NO on Ru(10-11) | r2SCAN+rVV10//rev-vdW-DF2 (remark: the same calculation in rev-vdW-DF2 missed its lab check) | adsorption energy E_ads (negative = bound): -3.19 eV | formation energy (gas-phase references: NH3, H2O, H2): 1.27 eV
wurtzite Al0.75Sc0.25N with La on 8.33% of the cation sites, (0001) film at +2% biaxial strain, one quasi-random Al32Sc12La4N48 cell | HSE06 on r2SCAN+rVV10 geometries (remark: this method missed its lab check) | calculated band gap (counting any defect levels): 3.65 eV
bare Pt(111) slab, reaction MoOF4 → MoOF3* + F*, 1.07 nm² supercell, gas pressure 10 Pa | transition-state theory on r2SCAN+rVV10 (remark: this method missed its lab check on sticking probabilities; its electronic state is in doubt; the product can fall back, so it assumes a further step that takes 1 s; the product is barely a minimum) | log10 of the net rate per site in s⁻¹ at 150 °C, ignoring competing reactions: -13.4 | log10 of the net rate per site in s⁻¹ at 250 °C, ignoring competing reactions: -13.1 | log10 of the net rate per site in s⁻¹ at 350 °C, ignoring competing reactions: -12.9 | log10 of the net rate per site in s⁻¹ at 450 °C, ignoring competing reactions: -12.8
beta-Si3N4, C_{N} center, N site with Si coordination number 3 and average bond distance 1.73 Å, supercell moment 1 μB for charge 0, 0 μB for charge -1, metastable atomic arrangement for charge -1 | r2SCAN (remark: such values missed their lab check) | relaxation energy in charge state 0, from the equilibrium geometry of charge state -1: 0.79 eV | mean number of phonons emitted (Huang–Rhys factor) on relaxing in charge state 0 from the charge -1 geometry: 9.7 | ħω_eff, charge state q = 0, along the 0/-1 configuration coordinate: 72 meV | relaxation energy in charge state -1, from the equilibrium geometry of charge state 0: 0.83 eV | mean number of phonons emitted (Huang–Rhys factor) on relaxing in charge state -1 from the charge 0 geometry: 9.7 | ħω_eff, charge state q = -1, along the 0/-1 configuration coordinate: 77 meV